1. diindium selenide (In2Se) (P6_3/mmc): r²SCAN+rVV10 occupation n_5s per In atom 1.4, occupied In 5s band centre relative to EF -5.04 eV, occupation n_5p per In atom 1.5, occupation n_4p per Se atom 4.4, occupied Se 4p band centre relative to EF -3.92 eV
2. MgIrPdAl (F-43m): r²SCAN occupation n_5d per Ir atom 8.4, occupied Ir 5d band centre relative to EF -2.91 eV, occupation n_4d per Pd atom 9.4, occupied Pd 4d band centre relative to EF -3.97 eV, occupation n_3p per Al atom 2.4, occupied Al 3p band centre relative to EF -4.18 eV
3. Ba6Ag2P (P2_1/c): r²SCAN occupation n_5p per Ba atom 6.0, occupied Ba 5p band centre relative to EF -14.54 eV, occupation n_4d per Ag atom 9.9, occupied Ag 4d band centre relative to EF -4.78 eV, occupation n_3p per P atom 5.1, occupied P 3p band centre relative to EF -2.10 eV
4. Sr3Pd3In8 (Immm): r²SCAN occupation n_4d per Pd atom 9.5, occupied Pd 4d band centre relative to EF -2.89 eV, occupation n_5s per In atom 1.2, occupied In 5s band centre relative to EF -5.73 eV, occupation n_5p per In atom 2.3, occupied In 5p band centre relative to EF -2.59 eV
5. LaMgAu4Ga2 (R-3m): r²SCAN occupation n_5d per La atom 2.1, occupied La 5d band centre relative to EF -2.64 eV, occupation n_4f per La atom 0.2, occupied La 4f band centre relative to EF -2.26 eV, occupation n_5d per Au atom 9.6, occupied Au 5d band centre relative to EF -5.02 eV
6. RbNbOBr2Cl2 (C2): r²SCAN+rVV10 occupation n_4p per Br atom 5.4, Br 4p-band center vs. VBM (occupied states) -1.14 eV, occupation n_3p per Cl atom 5.4, Cl 3p-band center vs. VBM (occupied states) -1.82 eV
7. Na2Ca2Ta3O10 (I4/mmm): r²SCAN occupation n_5d per Ta atom 2.6, occupied Ta 5d band centre relative to EF -7.54 eV, occupation n_2p per O atom 5.0, occupied O 2p band centre relative to EF -6.49 eV
8. Mn6(P3O10)(P2O7)2 (P2_1/m): r²SCAN+U occupation n_3d per Mn atom 5.1, occupied Mn 3d band centre relative to EF -2.65 eV, occupation n_3p per P atom 1.1, occupied P 3p band centre relative to EF -6.72 eV, occupation n_2p per O atom 5.0, occupied O 2p band centre relative to EF -4.44 eV